Simulation summary

When Cu2O doped to 10^16 cm⁻³ with nitrogen, grown at 1100 °C in 10^0 bar of hydrogen with the anion chemical potential a fraction 0.05 of the way from the anion-poor to the anion-rich limit, and subsequently annealed at 600 °C is calculated with VASP (PBEsol with hybrid band edges) (remark: hydrogen from H2 or its compound with the anion, whichever gives it the lower chemical potential), the log10 of the compensating charge density in e/cm³ is 19.51, the log₁₀(solubility/cm⁻³) is 16.19 and the dopant supersaturation is -0.0510 eV.
When GaAs, doped with 10^17.9 cm⁻³ Mg, grown at 750 °C with anion share 0.5 is calculated with our DFT code (r²SCAN) (remark: an upper limit), the log10 of the compensating charge density in e/cm³ is 12.
We ran our DFT code (r²SCAN) on MoS2, doped with 10^19.78 cm⁻³ Nb, grown at 400 °C with anion share 0.3 (remark: an upper limit) and found that its log10 of the compensating charge density in e/cm³ is 12.
When CuGaO2 (dopant: Mg, doping density: 10^19.6/cm³, growth: 350 °C at anion share 0.6 and Cu share 1) is calculated with our DFT code (r²SCAN) (remark: an upper limit), the log10 of the compensating charge density in e/cm³ is 12.
When GaP doped to 10^17 cm⁻³ with zinc, grown at 500 °C in 10^−1 bar of hydrogen with the anion chemical potential a fraction 0.5 of the way from the anion-poor to the anion-rich limit, and subsequently annealed at 475 °C is calculated with our DFT code (r²SCAN) (remark: an upper limit), the log10 of the compensating charge density in e/cm³ is 12.
We ran HSE06 defect energies in mass action on WS2 grown at 950 °C (anion share 0.9) with Nb at a doping level of 10^20.68 cm⁻³ (remark: an upper limit) and found that its log10 of the compensating charge density in e/cm³ is 12.
When SnS doped to 10^17.9 cm⁻³ with sodium, grown at 295 °C in 10^−2.5 bar of hydrogen with the anion chemical potential a fraction 1 of the way from the anion-poor to the anion-rich limit, and subsequently annealed at 275 °C is calculated with VASP (PBEsol) (remark: hydrogen from H2 or its compound with the anion, whichever gives it the lower chemical potential; an upper limit), the log10 of the compensating charge density in e/cm³ is 12.
We ran VASP (PBEsol with hybrid band edges) on MoSe2 grown at 950 °C (anion share 0.7) with Nb at a doping level of 10^20.3 cm⁻³ (remark: an upper limit) and found that its log10 of the compensating charge density in e/cm³ is 12.